{"formula": "orthorhombic PtRhO₄", "sg": "#65", "xc": "r²SCAN", "remark": "the magnetic order is undecided", "maximum magnetic moment on an individual atom [μ_B]": 0.32, "magnetization [T]": 0.16, "Fermi-level spin polarization magnitude [%]": 50, "E(lowest non-FM order) − E(FM) [meV per magnetic atom]": 0.0}